{"formula": "fluorite-type Al₂Cu", "xc": "PBE+D3(BJ)", "remark": "without LO-TO splitting", "highest phonon wavenumber at q = 0 (without LO–TO splitting) [cm⁻¹]": 294}
{"formula": "Cs2Pb2Cl3Br3", "sg": "P-4m2", "xc": "PBE", "D_calc [g/cc]": 4.189, "⟨d_NN⟩ [Å]": 3.156, "lattice parameter a [Å]": 5.885, "cell length c [Å]": 11.75, "average of the 6 shortest interatomic distances from the Pb site [Å]": 2.941}
{"formula": "CsHgSe", "sg": "Cmcm", "xc": "TPSS", "formation enthalpy [eV atom⁻¹]": -0.46}
{"formula": "bismuth antimonide (BiSb)", "sg": "R3m", "xc": "LDA", "Hill-averaged shear modulus G_H [GPa]": 25.02, "VRH-averaged elastic modulus E [GPa]": 63.45, "elastic stiffness c11 [GPa]": 97.80, "elastic stiffness c12 [GPa]": 28.32, "elastic stiffness c13 [GPa]": 29.87, "elastic stiffness c33 [GPa]": 53.99}